1. C20H17N3O3 [P1], at a pressure of 0.5 GPa: CAM-B3LYP calculated bandgap energy 6.89 eV
2. Pb2ZnSnTe4 [P4/mmm], at a pressure of 0.5 GPa: DFT-HSE06 calculated bandgap energy 0.00 eV
3. WAlO4 [Cmmm], under biaxial strain of +0.75% in the (001) plane: optB88-vdW calculated bandgap energy 0.00 eV
4. Ba2Ag2ZrSe4S [Cm]: DFT-r2SCAN calculated bandgap energy 0.40 eV
5. HfSi6C3Ge4 [Cm]: DFT-PBEsol calculated bandgap energy 0.00 eV
6. ilmenite nickel titanium trioxide [R-3]: DFT-HSE06 calculated bandgap energy 4.07 eV
7. Nb5C4N [R-3m]: WC calculated bandgap energy 0.00 eV
8. Rb2CaSnTe4 [I-42m]: M11 calculated bandgap energy 5.93 eV
9. SiSe2 (silicon(IV) selenide) [C2/c]: DFT-r2SCAN calculated bandgap energy 1.14 eV [measured: SiSe2 (phase not stated): band gap = 2.4 eV]
10. Pt2Si3 [P63/mmc]: M06-SX calculated bandgap energy 0.00 eV
11. PbMgAsO4F [C2/c], lattice fixed to that of CaMgAsO4F: DFT-HSE06 calculated bandgap energy 4.70 eV
12. Nb2SbO7F [Cmmm]: DFT-PBEsol calculated bandgap energy 1.36 eV
13. Bi2Te3 [P-3m1], +2% biaxial strain in the (0001) plane: DFT (LDA) calculated bandgap energy 0.43 eV [measured: unstrained Bi2Te3 (R-3m): band gap = 0.15 eV (300 K)]
14. Ta2GaGe [P6_3/mmc]: DFT-PBEsol calculated bandgap energy 0.00 eV
15. Fe6C3N2 [R-3m], lattice fixed to that of Al6C3N2: DFT-PBEsol (remark: doubtful) calculated bandgap energy 0.00 eV
16. BaYLiSe3 [P2_1/m]: evGW0@r2SCAN calculated bandgap energy 2.73 eV
17. PbSnZnTe3 [I4mm]: HSEsol+SOC calculated bandgap energy 0.00 eV
18. ScB3N4 [P-43m]: RS-DDH calculated bandgap energy 4.22 eV
19. InFeB2O6 [R-3], 120-degree spiral spin configuration: DFT-HSE06 calculated bandgap energy 3.65 eV
20. YOCl [Pmmn]: MN15 calculated bandgap energy 7.89 eV
21. Ir4Au5Ni [P4/mmm], lattice fixed to that of Ir4Rh5Ni: DFT-PBEsol calculated bandgap energy 0.00 eV
22. MgMoF6 [P-31c]: HSE12s calculated bandgap energy 2.78 eV
23. Sr2Ti2Sb2OF2 [I4/mmm], under biaxial strain of +2.25% in the (001) plane, other dimensions fixed: DFT-PBEsol calculated bandgap energy 0.00 eV
24. Fe5PdNi6 [Immm]: WC calculated bandgap energy 0.00 eV
25. Fe (elemental iron) [Fm-3m], collinear uudd ordering: MS-B86bl calculated bandgap energy 0.00 eV [measured: Fe (phase not stated): band gap = 0 eV (a metal, no gap)]
26. CaSe2O5 (calcium pyroselenite) [C2/c]: DFT-HSE06 calculated bandgap energy 4.74 eV
27. ordered Mg0.875Zn0.125 [P-6m2], uniaxial strain ∥ [1-100]: -0.5%: DFT (LDA) calculated bandgap energy 0.00 eV
28. CoPt3 [C2/m], spins up-down-up-down: DFT-PBEsol calculated bandgap energy 0.00 eV
29. cubic potassium chlorostannate: PBE0 calculated bandgap energy 4.51 eV
30. ordered Sn0.5Ge0.5O [Pc], under biaxial strain of -0.5% in the (010) plane: DFT (LDA) calculated bandgap energy 1.69 eV
31. NaRhSe2 [R-3m]: DD-r2SCANH calculated bandgap energy 1.32 eV
32. V5Mn4Cu [P4/mmm], lattice fixed to that of Ti5Mn4Cu: DFT-r2SCAN calculated bandgap energy 0.00 eV